DFT results

low-density amorphous structure of InGaZnO4 at 5.24 grams per cubic centimetre, Ga atom (bonded to 4 O; 3.96 Å from the defect) at interstitial H (charge -1; as H on metal; nearest metals In at 1.8 Å, In at 1.9 Å, Zn at 2.6 Å, Ga at 2.8 Å and In at 3.4 Å); r2SCAN (remark: not checked against measurements; a learned potential made the glass; usually not the lowest form at this charge; includes a lasting rearrangement of the glass; without the cell's charged background, about 0.2 eV higher per unit of positive charge; with the core hole its sign may differ); initial-state gallium 1s core-electron binding energy minus its mean value in the film without defects -0.42 eV; Ga 1s binding energy shift in the initial-state approximation, relative to the same atom without the defect -0.08 eV